Compound	Space group	measured	Functional	Result
CaPb3	Pm-3m	-	DFT-r2SCAN	calculated density 9.25 g cm⁻³; E_hull (compound itself excluded from the hull) -72 meV per atom; electronic DOS g(EF) 0.24 per eV per atom
Nb2Fe2SnTe	I-42d	-	r2SCAN+rVV10	calculated density 8.74 g cm⁻³; E_hull (compound itself excluded from the hull) 82 meV per atom; cohesive energy Ec 5.06 eV/atom
MgSc2SiO6	R3	-	DFT-r2SCAN	calculated density 3.97 g cm⁻³; E_hull (compound itself excluded from the hull) 127 meV per atom; cohesive energy Ec 6.49 eV/atom
Rb4Sn9	I4mm	-	DFT-r2SCAN	calculated density 4.28 g cm⁻³; E_hull (compound itself excluded from the hull) -10 meV per atom; cohesive energy Ec 2.75 eV/atom
CaCuP	P6_3/mmc	-	DFT-r2SCAN	calculated density 4.07 g cm⁻³; E_hull (compound itself excluded from the hull) -133 meV per atom; cohesive energy Ec 4.12 eV/atom; electronic DOS g(EF) 0.04 per eV per atom
Cs2FeAuBr6	I4/mmm	-	r2SCAN+rVV10	calculated density 5.35 g cm⁻³; E_hull (compound itself excluded from the hull) 75 meV per atom; cohesive energy Ec 3.05 eV/atom
vacancy-ordered double perovskite Rb2HfBr6	-	-	r2SCAN+rVV10	calculated density 4.66 g cm⁻³; E_hull (compound itself excluded from the hull) -83 meV per atom; cohesive energy Ec 3.78 eV/atom
CaFeVO5	P-1	-	DFT-r2SCAN	calculated density 3.87 g cm⁻³; E_hull (compound itself excluded from the hull) 29 meV per atom; cohesive energy Ec 5.77 eV/atom
RaCeF6	R-3m	-	DFT-r2SCAN	calculated density 5.69 g cm⁻³; E_hull (compound itself excluded from the hull) 71 meV per atom; cohesive energy Ec 5.36 eV/atom
NiCr2Se4	C2/m	-	DFT-r2SCAN	calculated density 6.04 g cm⁻³; E_hull (compound itself excluded from the hull) 0 meV per atom; cohesive energy Ec 3.80 eV/atom
CrVF5	C2/c	-	r2SCAN+U	calculated density 3.59 g cm⁻³
Ba2CoNbO6	R-3m	-	DFT-r2SCAN	calculated density 6.54 g cm⁻³; cohesive energy Ec 5.95 eV/atom
Ba2Mn2O5	I4/mmm	-	r2SCAN+U	calculated density 6.09 g cm⁻³
fergusonite YTaO4	C2/c	YTaO4 (phase not stated): density 7.5 g/cm³ (Nb-activated phosphor)	DFT-r2SCAN	calculated density 7.53 g cm⁻³; E_hull (compound itself excluded from the hull) -62 meV per atom; cohesive energy Ec 7.47 eV/atom
Cs3V2Cl9	P-3m1	-	r2SCAN+rVV10	calculated density 3.55 g cm⁻³; E_hull (compound itself excluded from the hull) 35 meV per atom; cohesive energy Ec 3.75 eV/atom
FeRhPtCu	P4mm	-	DFT-r2SCAN	calculated density 12.96 g cm⁻³; E_hull (compound itself excluded from the hull) 28 meV per atom; cohesive energy Ec 5.13 eV/atom; electronic DOS g(EF) 0.26 per eV per atom
Zr3ON3Br	Cmcm	-	r2SCAN+rVV10	calculated density 5.66 g cm⁻³; cohesive energy Ec 6.77 eV/atom
V3C	I-4	-	DFT-r2SCAN	calculated density 6.42 g cm⁻³; E_hull (compound itself excluded from the hull) 101 meV per atom; cohesive energy Ec 5.73 eV/atom; electronic DOS g(EF) 0.70 per eV per atom
MgNiGe	F-43m	-	DFT-r2SCAN	calculated density 5.41 g cm⁻³; E_hull (compound itself excluded from the hull) 140 meV per atom; cohesive energy Ec 3.64 eV/atom; electronic DOS g(EF) 0.50 per eV per atom
K2BaP6	P6/mcc	-	DFT-PBEsol	calculated density 2.75 g cm⁻³
SrCuFe2O5	Cmcm	-	r2SCAN+U	calculated density 5.67 g cm⁻³; E_hull (compound itself excluded from the hull) 54 meV per atom
Rh3PdAl3	R-3	-	DFT-r2SCAN	calculated density 8.70 g cm⁻³; cohesive energy Ec 5.42 eV/atom; electronic DOS g(EF) 0.216 per eV per atom
BaAl2Sb2O7	R32	-	DFT-r2SCAN	calculated density 4.39 g cm⁻³; E_hull (compound itself excluded from the hull) 1 meV per atom; cohesive energy Ec 5.40 eV/atom
CsYZn3Se5	R3m	-	DFT-r2SCAN	calculated density 5.09 g cm⁻³; E_hull (compound itself excluded from the hull) 52 meV per atom; cohesive energy Ec 3.47 eV/atom